Compound; Symmetry; Case; Theory; Remark; Result
single F adatom on clean Si(100)-p(2×2) with buckled dimers; -; -; rev-vdW-DF2; the same calculation in r2SCAN+rVV10 missed its lab check on barriers; hopping diffusion barrier in the easiest direction 1.611 eV
a shorted capacitor of wurtzite Zn0.67Mg0.33O (0001) between Ti-ended TiN(111) electrodes; -; 8 cation planes thick, ordered alloy with zigzag chains of the rarer cation, rock-salt TiN strained to fit the film, single domain; spin-polarized r2SCAN+rVV10 on geometries relaxed without spin; "the same calculation in HSE06 missed its lab check; the electrode is strained by up to 6.1%; an interface reacted; carriers spilled into the film in r2SCAN+rVV10, so barriers and fields reflect a pinned band edge, not the interface"; "electron barrier (interface that the polarization points away from) -1.21 eV; electron barrier (interface that the polarization points toward) 0.39 eV; hole barrier (interface that the polarization points away from) 3.33 eV; hole barrier (interface that the polarization points toward) 1.72 eV"
Al₂Pt; Fm-3m, no. 225; one H atom captured by the Al monovacancy, H next to 1 Pt and 1 Al, including the vacancy's formation, H taken from H2 gas, removed Al referred to the pure element; RPBE on rescaled r2SCAN geometries; not checked against measurements; "solution energy (without zero-point energy) 2.32 eV; solution energy (with zero-point energy from r2SCAN) 2.34 eV"
amorphous Ga-Zn-O with Ga:Zn = 5:1; -; "O atom (bonded to 3 Ga; 2.52 Å from the defect) at interstitial H (charge -1; as H on metal; nearest metals Ga at 1.5 Å, Ga at 1.8 Å, Ga at 3.0 Å, Ga at 3.1 Å and Ga at 3.2 Å)"; LAK on r2SCAN geometries; "such values missed their lab check; a learned potential made the glass; usually not the lowest form at this charge"; quadrupole coupling C_Q of ¹⁷O 5.31 MHz